V_Ge near the Al₂O₃/Ge(001) interface, interface 1, upper Ge (001) face/Al₂O₃, 3.3 Å on the Ge side, 4 Ge coordination at the site, EF = EV of Ge, vs. Ge by HISS (remark: one site in one model; the defect moves or rebonds away from this site; its rebonding leaves an atom further out short of a bond; a charge may be bound only by the small cell; not checked against measurements) -> formation energy (charge -1) 2.90 eV
interstitial O near the interface of amorphous Al2O3 on amorphous SiO2, 2.6 Å into the amorphous Al2O3 from interface 1, bonded to 1 Al + 1 Si at charge +1, bonded to 1 Al + 1 Si at charge -2, Fermi level at the VBM of amorphous Al2O3, against O2 molecules by HSE06 (remark: one site in one model; the defect moves or rebonds away from this site; not checked against measurements) -> formation energy (charge +1) 0.67 eV, formation energy (charge 0) 1.65 eV
interstitial O atom in the vicinity of the a-HfO₂/a-In₂O₃ interface, 3.0 Å into amorphous HfO₂ from interface 2, bonded to 3 Hf + 1 O at charge 0 and to 3 Hf at charge -2, EF at the VBM of amorphous In₂O₃, relative to O₂ molecules by HSE06 (remark: one site in one model; not checked against measurements) -> formation energy (charge 0) 0.71 eV, formation energy (charge -1) 2.92 eV, formation energy (charge -2) 4.28 eV
atomic Si adsorbed on Si-terminated Mo3Si(110) precovered with 17.7 F per nm², 1.35 nm² surface supercell by r²SCAN+rVV10//rev-vdW-DF2 (remark: the same calculation in rev-vdW-DF2 missed its lab check on clean surfaces; the surface itself rearranges; the layer rearranges into a higher form than its reference, and a lower one may exist; an adsorbed state may be short-lived) -> formation energy (against SiH4(g) and H2(g)) 3.04 eV, change in adsorption energy from the clean surface (positive if weaker) 3.56 eV
interstitial H near the interface of SiO2 on Si0.5Ge0.5(001) strained to Si, 0.6 Å into the amorphous SiO2 from interface 1, bonded to 1 Si at charge +1, bonded to 1 Si at charge -1, Fermi level at the VBM of Si0.5Ge0.5, against H2 molecules by r2SCAN (remark: one site in one model; includes a wider rearrangement of the stack; not checked against measurements) -> formation energy (charge +1) 0.10 eV
Hf(CH3O)(MeCp)(CH3) adsorbed on Hf/N-terminated HfN(100) by r²SCAN+rVV10//rev-vdW-DF2 (remark: the same calculation in rev-vdW-DF2 missed its lab check) -> formation energy (against Hf(s), CH4(g), H2O(g) and H2(g)) 3.93 eV
CH₃O on EtCp-precovered Mo(110) (2.3 EtCp/nm²), 1.75 nm² surface supercell by rev-vdW-DF2 (remark: this method missed its lab check on clean surfaces) -> formation energy (against CH4(g), H2O(g) and H2(g)) -0.08 eV
Zr(cyclo[CCHCHCHCH])CpCl2 adsorbed on Al-terminated D023-ZrAl3(110) by optB88-vdW//rev-vdW-DF2 (remark: the same calculation in rev-vdW-DF2 missed its lab check) -> formation energy (against Zr(s), CH4(g), HCl(g) and H2(g)) 5.23 eV